First-principles data

We ran LAK on r2SCAN geometries on an In atom (bonded to 4 O; 3.74 Å from the defect) at an O vacancy holding one H (charge -1; as H on metal; the missing O was bonded to 3 In; nearest metals In at 1.9 Å, In at 2.0 Å, In at 3.4 Å, In at 3.5 Å and Zn at 3.5 Å) in amorphous In-Zn-O with In:Zn = 5:1 (remark: such values missed their lab check, which had only other elements; a learned potential made the glass; it may ionize in a larger cell; metals trap two of the electrons, and in HSE06 such forms are almost never as stable as charge +1) and found that its ¹¹⁵In NMR quadrupolar coupling parameter C_Q is 295 MHz.